First-principles data

strontium platinum silicide SrPt2Si in P3212, lanthanum-on-strontium substitution, 1 out of 9 by r2SCAN => density of states within about 0.4 eV of the Fermi level 0.371 states/eV per atom
ruthenium boride Ru2B3 in P63/mmc by PBEsol => density of states within about 0.4 eV of the Fermi level 0.217 states/eV per atom
CaCo2SiP in I4mm, neutral Si vacancy, 25-atom cell by HSE06 => density of states within about 0.4 eV of the Fermi level 0.266 states/eV per atom
Y2PdGa in P4/mmm by r2SCAN => density of states within about 0.4 eV of the Fermi level 0.544 states/eV per atom
tantalum niobium titanium carbide Ta4Nb2TiC7 in Cm, neutral carbon vacancy (site 7 of 7), 42 atoms per supercell by optB88-vdW => density of states within about 0.4 eV of the Fermi level 0.353 states/eV per atom
Cs2PbCrCl6 in I4/m, Sn substituting for Pb, 1 in 4 by r2SCAN => density of states within about 0.4 eV of the Fermi level 0.202 states/eV per atom, spin polarisation near the Fermi level 100 %, net spin moment of the cell 16 μB, largest spin moment on one atom 3.692 μB
yttrium aluminum carbide Y3AlC3 in Pmma, gallium-on-aluminum substitution, 1 out of 4 by HSE06 => density of states within about 0.4 eV of the Fermi level 0.246 states/eV per atom
intermetallic HfCu8In3 in P3m1, neutral copper vacancy (site 1 of 4), 36 atoms per supercell by HSE06 => density of states within about 0.4 eV of the Fermi level 0.256 states/eV per atom
sodium strontium tantalum oxide NaSr2Ta3O9 in P-3m1, neutral tantalum vacancy (site 2 of 2), 30 atoms per supercell by HSE06 => density of states within about 0.4 eV of the Fermi level 0.224 states/eV per atom
intermetallic Rh2CoAl4 in P4/mmm by HSE06 => density of states within about 0.4 eV of the Fermi level 0.297 states/eV per atom
intermetallic NbRh in P4/mmm by HSE06 => density of states within about 0.4 eV of the Fermi level 0.682 states/eV per atom
Mg3Sc3Rh2 in P-62m, neutral Sc vacancy, 24-atom cell by HSE06 => density of states within about 0.4 eV of the Fermi level 0.529 states/eV per atom
intermetallic TaPt12In3 in P4/mmm, zinc-on-indium substitution (site 1 of 2), 1 out of 6 by r2SCAN => density of states within about 0.4 eV of the Fermi level 0.515 states/eV per atom
intermetallic Mg3HfZr12 in P4/mmm by SG4 => density of states within about 0.4 eV of the Fermi level 1.140 states/eV per atom
Sr2Zn4GeSi3 in P-4m2, In substituting for Si (4-fold site), 1 in 12 by HSE06 (remark: doubtful) => density of states within about 0.4 eV of the Fermi level 0.152 states/eV per atom
L10 CoPt, hafnium-on-cobalt substitution, 1 out of 16 by r2SCAN => density of states within about 0.4 eV of the Fermi level 0.757 states/eV per atom, spin polarisation near the Fermi level -61.23 %, net spin moment of the cell 36.01 μB, largest spin moment on one atom 2.235 μB
hafnium telluride Hf3Te2 in I4/mmm, selenium-on-tellurium substitution, 1 out of 10 by LDA => density of states within about 0.4 eV of the Fermi level 0.621 states/eV per atom
scandium iron silicide Sc3FeSi3 in C2/m, nickel-on-iron substitution, 1 out of 6 by HISS => density of states within about 0.4 eV of the Fermi level 0.371 states/eV per atom
zirconium cobalt arsenide Zr6CoAs2 in P31m, neutral cobalt self-interstitial, 27 atoms per supercell by r2SCAN+rVV10 => density of states within about 0.4 eV of the Fermi level 0.744 states/eV per atom
intermetallic Pt4Cu2Al9 in P3m1, neutral aluminum vacancy (site 8 of 9), 45 atoms per supercell by r2SCAN => density of states within about 0.4 eV of the Fermi level 0.204 states/eV per atom
Sc4Pd2AgIn in R-3m, neutral Sc-on-In antisite, 32-atom cell by OFR2 (remark: doubtful: the average over energy may be far from the value at the Fermi level itself, and can even change the other way) => density of states within about 0.4 eV of the Fermi level 0.860 states/eV per atom
platinum nickel germanide Pt2NiGe4 in R-3m, neutral germanium vacancy (6-fold site), 28 atoms per supercell by r2SCAN => density of states within about 0.4 eV of the Fermi level 0.366 states/eV per atom
Pd3Bi in Pmma, neutral Pd vacancy (site 3 of 4), 32-atom cell by HSE06 => density of states within about 0.4 eV of the Fermi level 0.376 states/eV per atom
intermetallic LaPd3In2 in P63/mmc by r2SCAN+SOC => density of states within about 0.4 eV of the Fermi level 0.518 states/eV per atom
intermetallic Hf2NiAl3 in R-3m by PBEsol => density of states within about 0.4 eV of the Fermi level 0.808 states/eV per atom
ordered NbAs0.25P0.75 in Cm, neutral arsenic antisite on the phosphorus site (site 5 of 6), 32 atoms per supercell by HSE06 => density of states within about 0.4 eV of the Fermi level 0.154 states/eV per atom
intermetallic FeCo4Ga3 in R-3m by r2SCAN => density of states within about 0.4 eV of the Fermi level 0.539 states/eV per atom, spin polarisation near the Fermi level -10.95 %, largest spin moment on one atom 3.011 μB
calcium bismuth nitride Ca9Bi3N2 in P-3m1, neutral calcium vacancy (13-fold site), 28 atoms per supercell by LDA => density of states within about 0.4 eV of the Fermi level 0.187 states/eV per atom
TlCoF6 in R-3, Pb substituting for Tl, 1 in 4 by r2SCAN (remark: doubtful: the run may have ended in a false, metastable or unconverged electronic or spin state) => density of states within about 0.4 eV of the Fermi level 0.223 states/eV per atom, spin polarisation near the Fermi level -99.98 %, largest spin moment on one atom 3.080 μB
Ru3Rh in P63/mmc, Pt substituting for Ru, 1 in 18 by r2SCAN+rVV10 => density of states within about 0.4 eV of the Fermi level 0.913 states/eV per atom
intermetallic Ru3CoRh2Al6 in Cmmm, neutral ruthenium vacancy (site 2 of 2), 36 atoms per supercell by HSE06 => density of states within about 0.4 eV of the Fermi level 0.246 states/eV per atom
intermetallic MgCuAgZn6 in Cm by LDA => density of states within about 0.4 eV of the Fermi level 0.280 states/eV per atom